According to PET-OMAD-S (machine-learned potential), Al$_2$SbAs (P$\bar{4}$m2, #115) has a shear modulus (Hill average) of 32.45 GPa, a Young's modulus (Hill average) of 81.99 GPa, an elastic constant C11 of 107.0 GPa, an elastic constant C12 of 23.28 GPa, an elastic constant C13 of 43.16 GPa and an elastic constant C33 of 86.08 GPa.

At the GFN1-xTB (tight binding) level, Ti$_4$CN$_3$ (Pm$\bar{3}$m, #221) shows a shear modulus (Hill average) of 116.5 GPa, a Young's modulus (Hill average) of 301.8 GPa, an elastic constant C11 of 400.8 GPa, an elastic constant C12 of 168.0 GPa, an elastic constant C44 of 116.6 GPa and a Poisson's ratio (Hill average) of 0.295.

According to PBE+D3(BJ), barium aluminum niobate (Fm$\bar{3}$m, #225) has a shear modulus (Hill average) of 100.5 GPa, a Young's modulus (Hill average) of 250.9 GPa, a Poisson's ratio (Hill average) of 0.248, a longitudinal speed of sound in a polycrystal of 6.832 km/s and a transverse speed of sound in a polycrystal of 3.956 km/s.

At the DFT (LDA) level, MgZnO$_2$ (Pmn2$_1$, #31) shows a shear modulus (Hill average) of 42.73 GPa and a Young's modulus (Hill average) of 116.3 GPa.

According to SevenNet-l3i5 (machine-learned potential), Sr$_4$ZrO$_6$ (R$\bar{3}$c, #167) has a shear modulus (Hill average) of 44.08 GPa, a Young's modulus (Hill average) of 112.8 GPa, an elastic constant C11 of 127.8 GPa, an elastic constant C12 of 60.83 GPa, an elastic constant C13 of 47.15 GPa and an elastic constant C33 of 211.8 GPa.

At the GFN1-xTB (tight binding) level, Al$_8$P$_3$As$_5$ (Amm2, #38) shows a shear modulus (Hill average) of 31.86 GPa, a Young's modulus (Hill average) of 82.79 GPa, a Poisson's ratio (Hill average) of 0.299, a Vickers hardness (empirical estimate) of 4.812 GPa, a longitudinal speed of sound in a polycrystal of 5.807 km/s and a transverse speed of sound in a polycrystal of 3.108 km/s.

According to MACE-MPA-0 (machine-learned potential), V$_2$MnSi (Fm$\bar{3}$m, #225) has a shear modulus (Hill average) of 20.42 GPa, a Young's modulus (Hill average) of 58.99 GPa, an elastic constant C11 of 188.4 GPa, an elastic constant C12 of 170.8 GPa, an elastic constant C44 of 35.46 GPa and a Poisson's ratio (Hill average) of 0.444.

At the PET-OMat-S (machine-learned potential) level, Cd$_2$GaTaP$_4$ (Pmm2, #25) shows a shear modulus (Hill average) of 17.89 GPa, a Young's modulus (Hill average) of 48.98 GPa, a Poisson's ratio (Hill average) of 0.369, a longitudinal speed of sound in a polycrystal of 4.084 km/s, a transverse speed of sound in a polycrystal of 1.860 km/s and an elastic Debye temperature of 216.2 K.

At the PBE+D4 level, K$_3$SbTe$_4$ (I$\bar{4}$3m, #217) shows a shear modulus (Hill average) of 5.64 GPa, a Young's modulus (Hill average) of 14.94 GPa, an elastic constant C11 of 26.44 GPa, an elastic constant C12 of 8.21 GPa and an elastic constant C44 of 4.04 GPa.

According to MACE-MPA-0 (machine-learned potential), monoclinic InGaAl2O6 (Cm, No. 8) has a shear modulus (Hill average) of 75.44 GPa, a Young's modulus (Hill average) of 191.3 GPa, a Poisson's ratio (Hill average) of 0.268, a longitudinal speed of sound in a polycrystal of 6.956 km/s, a transverse speed of sound in a polycrystal of 3.917 km/s and an elastic Debye temperature of 578.2 K.

According to DFT-PBEsol, InAl2As2Sb (P3m1) has a shear modulus (Hill average) of 28.32 GPa, a Young's modulus (Hill average) of 72.95 GPa, an elastic constant C11 of 96.87 GPa, an elastic constant C12 of 37.38 GPa, an elastic constant C13 of 33.37 GPa and an elastic constant C33 of 114.9 GPa.

At the PET-OMat-S (machine-learned potential) level, RuCoNiAl6 (P-3m1) (P-3m1 order with 33% unlike pairs) shows a shear modulus (Hill average) of 39.12 GPa, a Young's modulus (Hill average) of 105.4 GPa, a highest zone-centre vibration of the computed cell of 311.3 cm⁻¹ and an energy relative to the P3m1 order of -0.056 meV/atom.

At the PET-MAD-S 1.6 (machine-learned potential) level, Hg3SeTe2 (Imm2) shows a shear modulus (Hill average) of 11.66 GPa, a Young's modulus (Hill average) of 31.93 GPa, a Poisson's ratio (Hill average) of 0.369, a longitudinal speed of sound in a polycrystal of 2.695 km/s, a transverse speed of sound in a polycrystal of 1.229 km/s and an elastic Debye temperature of 127.9 K.

According to PET-OMat-S (machine-learned potential), cobalt diantimonide (Pa$\bar{3}$, #205) has a shear modulus (Hill average) of 9.35 GPa, a Young's modulus (Hill average) of 27.18 GPa and an energy relative to the Pnnm structure of 122.2 meV/atom.

According to rev-vdW-DF2, Pb$_2$CdI$_6$ (P3m1, #156) has a shear modulus (Hill average) of 6.93 GPa, a Young's modulus (Hill average) of 18.01 GPa, an elastic constant C11 of 28.03 GPa, an elastic constant C12 of 12.75 GPa and an elastic constant C13 of 8.93 GPa.

At the GFN1-xTB (tight binding) level, CuAu-ordered InGaP2 (P-4m2) shows a shear modulus (Hill average) of 32.32 GPa, a Young's modulus (Hill average) of 84.38 GPa, an elastic constant C11 of 120.8 GPa, an elastic constant C12 of 38.44 GPa, an elastic constant C13 of 57.20 GPa and an elastic constant C33 of 102.8 GPa.

According to MACE-MPA-0 (machine-learned potential), ScBi2AlO6 (R3) has a shear modulus (Hill average) of 50.63 GPa, a Young's modulus (Hill average) of 128.7 GPa, an elastic constant C11 of 210.1 GPa, an elastic constant C12 of 92.78 GPa, an elastic constant C13 of 30.10 GPa and an elastic constant C33 of 148.8 GPa.

According to PET-MAD-S 1.6 (machine-learned potential), tetragonal silver gallium disulfide has a shear modulus (Hill average) of 19.78 GPa, a Young's modulus (Hill average) of 53.64 GPa, an elastic constant C11 of 84.09 GPa, an elastic constant C12 of 56.05 GPa, an elastic constant C13 of 53.39 GPa and an elastic constant C33 of 69.92 GPa. Experiment gives AgGaS2 (I-42d) a shear modulus of 19 GPa, a Young's modulus of 52 GPa, a C11 of 87.9 GPa (tetragonal, single crystal, 298 K), a C12 of 58.4 GPa (chalcopyrite, Brillouin scattering), a C13 of 59.2 GPa (chalcopyrite, Brillouin scattering) and a C33 of 75.8 GPa (chalcopyrite, Brillouin scattering).

At the EDIP (force field) level, 4H-SiC (P63mc) (started as P63mc) shows a shear modulus (Hill average) of 152.2 GPa, a Young's modulus (Hill average) of 372.9 GPa, an elastic constant C11 of 436.6 GPa, an elastic constant C12 of 128.9 GPa, an elastic constant C13 of 112.3 GPa and an elastic constant C33 of 453.1 GPa. In the lab, SiC (P63mc) shows a Young's modulus of 480 GPa (4H, single crystal, 298 K, p-type layer, doubly-clamped beams, resonant beam frequency), a C11 of 507 GPa (4H, single crystal, Brillouin scattering), a C12 of 95 GPa (hexagonal (4H, 6H), single crystal, one value given for both 4H and 6H), a C13 of 52 GPa (4H, 300 K) and a C33 of 547 GPa (4H, single crystal, Brillouin scattering). In the lab, SiC (phase not stated) shows a shear modulus of 168.3 GPa (298 K, sample density 3.128 g/cm3).

At the PET-OMAD-S (machine-learned potential) level, GaBAs$_2$ (P$\bar{4}$m2, #115) (same cell size and shape as GaBP$_2$) shows a shear modulus (Hill average) of 53.35 GPa, a Young's modulus (Hill average) of 144.8 GPa, an elastic constant C11 of 255.5 GPa, an elastic constant C12 of 100.6 GPa, an elastic constant C13 of 141.0 GPa and an elastic constant C33 of 251.4 GPa.

At the DFT-PBEsol level, Zn$_2$STe (P3m1, #156) shows a shear modulus (Hill average) of 27.10 GPa, a Young's modulus (Hill average) of 70.70 GPa, an elastic constant C11 of 97.82 GPa, an elastic constant C12 of 43.28 GPa and an elastic constant C13 of 35.15 GPa.

According to DFT-PBEsol, magnesium telluride (Fm$\bar{3}$m, #225) has a shear modulus (Hill average) of 33.17 GPa, a Young's modulus (Hill average) of 81.60 GPa and an energy relative to the wurtzite structure of -2.80 meV/atom.

According to DFT-PBE, zinc-blende GaAs (F-43m) has a shear modulus (Hill average) of 39.65 GPa, a Young's modulus (Hill average) of 98.09 GPa and an energy relative to the wurtzite structure of -12.68 meV/atom. Measurements on GaAs (F-43m) find a shear modulus of 48.8 GPa (zincblende, isotropic polycrystal average) and a Young's modulus of 119 GPa (single crystal).

According to DFT (LDA), SnGeTe$_2$ (Pm, #6) (remark: doubtful) has a shear modulus (Hill average) of 26.98 GPa, a Young's modulus (Hill average) of 65.87 GPa, a Poisson's ratio (Hill average) of 0.221, a longitudinal speed of sound in a polycrystal of 3.414 km/s, a transverse speed of sound in a polycrystal of 2.044 km/s and an elastic Debye temperature of 219.9 K.